La3NdS4F4 in I4mm / GGA-PBEsol / calculated bandgap energy: 0.52 eV